Simulation summary

An In atom (bonded to 5 O; to 6 O without the defect; 3.46 Å from the defect) at interstitial H (charge -1; as H on metal; nearest metals Zn at 1.7 Å, Zn at 1.7 Å, Ga at 2.2 Å, In at 2.8 Å and In at 3.0 Å) in glassy InGaZnO4 was studied in LAK on r2SCAN geometries (remark: such values missed their lab check, which had only other elements; a learned potential made the glass; usually not the lowest form at this charge), where its ¹¹⁵In nuclear quadrupole coupling constant (C_Q) equals 253 MHz.